Calculated properties

We ran r2SCAN on Sc₅GeS₄ in I4/m and found that its electron–phonon coupling constant λ is 0.40, its Σλ_ν/λ for the three lowest phonon branches (ν = 1–3) is 11 %, its superconducting transition temperature is 0.44 K, its T_c^aniso is 0.54 K, its McMillan T_c is 0.50 K and its Allen–Dynes T_c is 0.51 K.

We ran r2SCAN on ZnBe₂Se₃ in Cc (remark: signs depend on the cell's orientation) and found that its electrooptic constant r42 is 0.32 pm/V, its electrooptic constant r13 is 0.30 pm/V, its electrooptic constant r31 is 0.07 pm/V and its electrooptic constant r53 is -0.06 pm/V.